formula  case  functional  remark  initial-state In 1s binding-energy shift (relative to its element's mean in the defect-free film) [eV]  initial-state In 1s binding-energy shift (relative to the same atom without the defect) [eV]
InGaZnO₄ (amorphous)  In atom (bonded to 5 O; 3.76 Å from the defect) at an O vacancy (charge +2; the missing O was bonded to 1 In, 1 Ga and 1 Zn; nearest metals In at 1.7 Å, Zn at 2.1 Å, Zn at 3.0 Å, Ga at 3.1 Å and Ga at 3.4 Å)  DFT-r2SCAN  not checked against measurements; a learned potential made the glass; includes a lasting rearrangement of the glass; without the cell's charged background, about 0.2 eV higher per unit of positive charge; with the core hole its sign may differ  -0.14  -0.10
amorphous In-Ga-Zn oxide (In:Ga:Zn = 2:1:2)  In atom (bonded to 6 O; 2.66 Å from the defect) at interstitial H (charge -1; as H on metal; nearest metals Ga at 1.7 Å, Ga at 1.8 Å, In at 2.7 Å, Zn at 3.0 Å and Ga at 3.3 Å)  DFT-r2SCAN  not checked against measurements; a learned potential made the glass; usually not the lowest form at this charge; without the cell's charged background, about 0.2 eV higher per unit of positive charge; with the core hole its sign may differ  -0.11  -0.09
amorphous 4:1:1 indium-gallium-zinc oxide  In atom (bonded to 6 O; 3.42 Å from the defect) at interstitial H (charge -1; as H on metal; nearest metals In at 1.7 Å, In at 2.1 Å, In at 3.1 Å, Ga at 3.2 Å and Ga at 3.4 Å)  DFT-r2SCAN  not checked against measurements; a learned potential made the glass; usually not the lowest form at this charge; without the cell's charged background, about 0.2 eV higher per unit of positive charge; with the core hole its sign may differ  -0.24  -0.13
indium zinc oxide (amorphous, 2 In per 1 Zn)  In atom (bonded to 5 O; 2.58 Å from the defect) at an O vacancy (charge +2; the missing O was bonded to 4 In; nearest metals In at 2.0 Å, In at 2.1 Å, In at 2.3 Å, In at 2.6 Å and In at 3.4 Å)  DFT-r2SCAN  not checked against measurements; a learned potential made the glass; without the cell's charged background, about 0.2 eV higher per unit of positive charge; with the core hole its sign may differ  -0.03  0.01
indium zinc oxide (amorphous, 1 In per 2 Zn)  In atom (with a share of the trapped electrons; neighbours O at 2.20, 2.21 and 2.23 Å; H at 2.44 Å; nearest metal In at 2.96 Å; 1.91 Å from the defect) at an O vacancy holding one H (charge -1; as H on metal; the missing O was bonded to 4 In; nearest metals In at 1.9 Å, In at 2.2 Å, In at 2.3 Å, In at 2.7 Å and Zn at 2.9 Å)  DFT-r2SCAN  not checked against measurements; a learned potential made the glass; it may ionize in a larger cell; metals trap two of the electrons, and in HSE06 such forms are almost never as stable as charge +1; without the cell's charged background, about 0.2 eV higher per unit of positive charge; with the core hole its sign may differ  0.40  -0.03
indium gallium oxide (amorphous, 1 In per 1 Ga)  In atom (bonded to 6 O; 2.50 Å from the defect) at interstitial H (charge -1; as a hydroxyl; nearest metals In at 2.4 Å, In at 2.5 Å, Ga at 2.8 Å, In at 2.9 Å and In at 3.0 Å)  DFT-r2SCAN  not checked against measurements; a learned potential made the glass; it may ionize in a larger cell; metals trap two of the electrons, and in HSE06 such forms are almost never as stable as charge +1; includes a lasting rearrangement of the glass; without the cell's charged background, about 0.2 eV higher per unit of positive charge; with the core hole its sign may differ  0.07  -0.12
amorphous 3:1:1 indium-gallium-zinc oxide  In atom (bonded to 5 O and 1 H; to 6 O without the defect; 2.01 Å from the defect) at an O vacancy holding one H (charge -1; as H on metal; the missing O was bonded to 2 In and 1 Zn; nearest metals In at 1.6 Å, In at 2.1 Å, In at 2.2 Å, Zn at 2.6 Å and Zn at 3.1 Å)  DFT-r2SCAN  not checked against measurements; a learned potential made the glass; it may ionize in a larger cell; metals trap two of the electrons, and in HSE06 such forms are almost never as stable as charge +1; without the cell's charged background, about 0.2 eV higher per unit of positive charge; with the core hole its sign may differ  0.29  0.83
amorphous In-Ga-Zn oxide (In:Ga:Zn = 1:1:2)  In atom (bonded to 5 O; 3.16 Å from the defect) at an O vacancy (charge 0; the missing O was bonded to 2 In and 2 Zn; nearest metals Zn at 1.7 Å, In at 2.0 Å, In at 2.1 Å, Zn at 2.4 Å and In at 3.2 Å)  DFT-r2SCAN  not checked against measurements; a learned potential made the glass; with the core hole its sign may differ  -0.04  -0.02